DFT results

Within B2GP-PLYP-D3(BJ)//ωB97X-D3(BJ), the dissociation of gaseous CF3SO3H into CF3SO2 and OH (parent molecule: trifluoromethanesulfonic acid) (remark: not checked against measurements) is found to have a bond cleavage energy at 0 K of 3.64 eV.
Within PBE0-D3(BJ)//ωB97X-D3(BJ), the gas-phase dissociation InH3(PMe3) → InH2(PMe3) + H (remark: not checked against measurements) is found to have a bond cleavage energy at 0 K of 2.99 eV.
Within B2GP-PLYP-D3(BJ)//ωB97X-D3(BJ), the gas-phase dissociation Ru(CO)4(N2) → Ru(CO)3(N2) + CO (remark: not checked against measurements) is found to have a bond cleavage energy at 0 K of 1.21 eV.
Within ωB97M-V//ωB97X-D3(BJ), the reaction SnH2Cl2(g) → SnHCl2(g) + H(g) (remark: not checked against measurements) is found to have a bond cleavage energy at 0 K of 3.04 eV.
Within r²SCAN-D4//ωB97X-D3(BJ), the gas-phase dissociation CH2C≡CH → C2H + CH2 (parent molecule: propargyl radical) (remark: not checked against measurements) is found to have a bond cleavage energy at 0 K of 6.26 eV.
the gas-phase dissociation In(allyl)Me → InMe + allyl was studied in ωB97M-V//ωB97X-D3(BJ) (remark: not checked against measurements), where its bond cleavage energy at 0 K equals 0.52 eV.
Within ωB97M-V//ωB97X-D3(BJ), the gas-phase dissociation Y(tBu)Cl2 → Y(tBu)Cl + Cl (remark: not checked against measurements) is found to have a bond cleavage energy at 0 K of 5.45 eV.
Within CCSD(T)//ωB97X-D3(BJ), the gas-phase dissociation Sc(vinyl)Cl2 → Sc(vinyl)Cl + Cl (remark: not checked against measurements) is found to have a bond cleavage energy at 0 K of 5.37 eV.
Within ωB97M-V//ωB97X-D3(BJ), the reaction RuO3(g) → RuO2(g) + O(g) (remark: not checked against measurements; unsure, as CCSD(T) disagrees) is found to have a bond cleavage energy at 0 K of 3.87 eV.
Within ωB97M-V//ωB97X-D3(BJ), the reaction InH2F(g) → InH2(g) + F(g) (remark: not checked against measurements) is found to have a bond cleavage energy at 0 K of 5.09 eV.
the gas-phase dissociation Sr(allyl) → Sr + allyl was studied in r²SCAN-D4//ωB97X-D3(BJ) (remark: not checked against measurements), where its bond cleavage energy at 0 K equals 1.78 eV.
Within B2GP-PLYP-D3(BJ)//ωB97X-D3(BJ), the reaction TaOF(g) → TaO(g) + F(g) (remark: not checked against measurements) is found to have a bond cleavage energy at 0 K of 5.83 eV.
Within ωB97M-V//ωB97X-D3(BJ), the gas-phase dissociation Te(OEt)2 → Te(OEt) + OEt (remark: not checked against measurements; a structure keeps a stray imaginary mode) is found to have a bond cleavage energy at 0 K of 2.29 eV.
the gas-phase dissociation GaCl2(NMe2) → GaCl2 + NMe2 was studied in ωB97M-V//ωB97X-D3(BJ) (remark: not checked against measurements), where its bond cleavage energy at 0 K equals 3.13 eV.
the gas-phase dissociation NiCl2(thf) → NiCl2 + THF (thf: tetrahydrofuran) was studied in ωB97M-V//ωB97X-D3(BJ) (remark: not checked against measurements), where its bond cleavage energy at 0 K equals 1.06 eV.
the gas-phase dissociation GeH3(OMe) → GeH2(OMe) + H was studied in ωB97M-V//ωB97X-D3(BJ) (remark: not checked against measurements), where its bond cleavage energy at 0 K equals 3.48 eV.
Within ωB97M-V//ωB97X-D3(BJ), the gas-phase dissociation AlH(OtBu) → AlH + OtBu (remark: not checked against measurements) is found to have a bond cleavage energy at 0 K of 3.33 eV.
the gas-phase dissociation Ti(MeCp)I3 → TiI3 + MeCp was studied in ωB97M-V//ωB97X-D3(BJ) (remark: not checked against measurements; the double hybrid and the other functionals disagree), where its bond cleavage energy at 0 K equals 3.16 eV.
the gas-phase dissociation ZrCl3(StBu) → ZrCl3 + StBu was studied in r²SCAN-D4//ωB97X-D3(BJ) (remark: not checked against measurements), where its bond cleavage energy at 0 K equals 3.61 eV.
Within PBE0-D3(BJ)//ωB97X-D3(BJ), the gas-phase dissociation GeCl4(PMe3) → GeCl3(PMe3) + Cl (remark: not checked against measurements) is found to have a bond cleavage energy at 0 K of 3.15 eV.
Within r²SCAN-D4//ωB97X-D3(BJ), the gas-phase dissociation Hf(OMe)4(CO) → Hf(OMe)3(CO) + OCH3 (remark: not checked against measurements) is found to have a bond cleavage energy at 0 K of 4.03 eV.
Within B2GP-PLYP-D3(BJ)//ωB97X-D3(BJ), the gas-phase dissociation EtCpH → C5H5 (SMILES [C]1=CC=CC1) + C2H5 (parent molecule: 1-ethylcyclopentadiene) (remark: not checked against measurements) is found to have a bond cleavage energy at 0 K of 4.52 eV.
the reaction PbI4(g) → PbI3(g) + I(g) was studied in PBE0-D3(BJ)//ωB97X-D3(BJ) (remark: not checked against measurements), where its bond cleavage energy at 0 K equals 1.56 eV.
the gas-phase dissociation GaCl(OH2) → Ga(OH2) + Cl was studied in B2GP-PLYP-D3(BJ)//ωB97X-D3(BJ) (remark: not checked against measurements), where its bond cleavage energy at 0 K equals 4.84 eV.